Q: What does r2SCAN+rVV10 give for monoclinic cesium hafnium telluride (Cs2HfTe3) (C2/c)?
A: The bulk modulus K is 18 GPa.

Q: What does r²SCAN give for rhombohedral F2SV2 (R3m)?
A: The calculated lowest direct bandgap is 1.87 eV.

Task: estimate the r2SCAN+rVV10 result for orthorhombic BiIO2Ra (Cmcm).
Answer: mean atomic volume 26.2 A^3/atom

Task: estimate the r²SCAN result for Lu2Ru3Si (R-3m) (remark: the magnetic order is undecided).
Answer: net magnetization 0.29 Bohr magnetons per atom

Task: estimate the r²SCAN result for cubic rubidium silver chloride (RbAgCl2) (Pa-3).
Answer: calculated lowest direct bandgap 3.71 eV

Task: estimate the r2SCAN+rVV10 result for orthorhombic potassium titanium oxide (K2TiO3) (Cmcm).
Answer: mean atomic volume 15.6 A^3/atom

Q: What does PBE give for orthorhombic AcSbTe (Pnma)?
A: The mean atomic volume is 34.5 A^3/atom.

Q: What does r²SCAN give for orthorhombic Ti-Pt compound TiPt (Cmcm)?
A: The density ρ is 12.54 g cm⁻³ and the electronic density of states at the Fermi level N(EF) is 0.25 per eV per atom.

Q: What does r2SCAN+rVV10 give for orthorhombic potassium molybdenum bromide (KMoBr4) (Cmcm)?
A: The mean atomic volume is 31.5 A^3/atom.

Task: estimate the r²SCAN result for tetragonal manganese ruthenium oxide (Mn2RuO6) (P4_2/mnm).
Answer: formation energy from the elements -1.74 eV atom⁻¹

Task: estimate the r²SCAN result for cubic Gd-Pd-Ag-In compound GdPdAgIn (F-43m).
Answer: net magnetization 0.00 Bohr magnetons per atom

Task: estimate the r2SCANh result for NaBiMo2O8 (I-4).
Answer: net magnetization 0.00 Bohr magnetons per atom

Task: estimate the r2SCAN+rVV10 result for AlTeI (P21/m).
Answer: density ρ 4.27 g cm⁻³, formation energy with respect to competing phases 17 meV atom⁻¹ and cohesive energy per atom 3.20 eV atom⁻¹

Q: What does r2SCAN+U give for Li4Fe2Zr2O9 (Cmmm)?
A: The net magnetization is 0.00 Bohr magnetons per atom.

Task: estimate the r²SCAN result for Cs2CdPdCl6 (Fm-3m).
Answer: E(lowest non-FM order) − E(FM) -110 meV per magnetic atom

Q: What does r²SCAN give for hexagonal Y-Zn-Pb-Bi compound Y2ZnPbBi (P6_3/mmc)?
A: The density ρ is 8.07 g cm⁻³, the formation energy with respect to competing phases is -1 meV atom⁻¹, the cohesive energy per atom is 3.74 eV atom⁻¹ and the electronic density of states at the Fermi level N(EF) is 0.16 per eV per atom.